Calculations on the S_O defect in monoclinic HfO2 (O site (3 × Hf, 2.04–2.14 Å), q = 0) with DFT (r2SCAN) (remark: such values missed their lab check) yield an initial-state O 1s binding-energy shift from the perfect crystal (one atom 2.7 Å from the defect's centre, the lower in value of 2 sorts there) of -0.15 eV, an initial-state O 1s binding-energy shift from the perfect crystal (one atom 2.7 Å from the defect's centre, the higher in value of 2 sorts there) of -0.05 eV, an initial-state O 1s binding-energy shift from the perfect crystal (one atom 2.8 Å from the defect's centre, the lower in value of 2 sorts there) of -0.18 eV, an initial-state O 1s binding-energy shift from the perfect crystal (one atom 2.8 Å from the defect's centre, the higher in value of 2 sorts there) of -0.06 eV, an initial-state O 1s binding-energy shift from the perfect crystal (one atom 2.9 Å from the defect's centre) of 0.03 eV and an initial-state O 1s binding-energy shift from the perfect crystal (mean over 2 atoms 3.0 Å from the defect's centre, the lower in value of 2 sorts there) of -0.08 eV.

With DFT (r2SCAN), we obtain for Ge_Zr–F_O in baddeleyite (ZrO2) (O site (3 × Zr, 2.05–2.16 Å), q = -1) (remark: such values missed their lab check) an initial-state O 1s binding-energy shift from the perfect crystal (one atom 5.0 Å from the defect's centre, the lower in value of 2 sorts there) of -0.31 eV and an initial-state O 1s binding-energy shift from the perfect crystal (one atom 5.0 Å from the defect's centre, the higher in value of 2 sorts there) of -0.25 eV.

Calculations on the Nb_Ge defect in rutile GeO2 (q = +1) with DFT (r2SCAN) (remark: such values missed their lab check) yield an initial-state O 1s binding-energy shift from the perfect crystal (mean over 6 atoms 2.0 Å from the defect's centre) of 0.59 eV, an initial-state Ge 2p binding-energy shift from the perfect crystal (mean over 2 atoms 2.9 Å from the defect's centre) of 0.42 eV, an initial-state O 1s binding-energy shift from the perfect crystal (mean over 4 atoms 3.3 Å from the defect's centre) of 0.33 eV and an initial-state O 1s binding-energy shift from the perfect crystal (mean over 3 atoms 3.4 Å from the defect's centre) of 0.30 eV.

Calculations on Ga_In–C_O in bixbyite In2O3 (Ia-3) (In site (6 × O, 2.13–2.23 Å), q = +2) with DFT (r2SCAN) (remark: such values missed their lab check) yield an initial-state O 1s binding-energy shift from the perfect crystal (one atom 3.7 Å from the defect's centre) of 0.95 eV and an initial-state O 1s binding-energy shift from the perfect crystal (one atom 4.0 Å from the defect's centre) of 0.59 eV.